formula; symmetry; case; theory; result
zeta-Nb₂O₅; -; tungsten in an interstitial position; HSE06; "minimum W–O interatomic distance in charge state +2 1.95 Å; minimum W–O interatomic distance in charge state 0 2.05 Å"
monoclinic HfO₂; P2₁/c, monoclinic; tungsten in an interstitial position; r2SCAN; "minimum W–O interatomic distance in charge state -1 2.12 Å; minimum W–O interatomic distance in charge state -2 2.13 Å"